Calculated properties

BeSrSi in P6_3/mmc was studied in r2SCAN meta-GGA, where its incompressibility equals 59 GPa.

Within r2SCAN meta-GGA, W3TiMgN6 in P-31m is found to have an incompressibility of 265 GPa.

Rh3CoO6 in P2_1 was studied in r2SCAN meta-GGA, where its incompressibility equals 266 GPa.

Within r2SCAN meta-GGA, TaO5As in Pnma is found to have an incompressibility of 122 GPa.

Within r2SCAN meta-GGA, WYN3 in Cc is found to have an incompressibility of 173 GPa.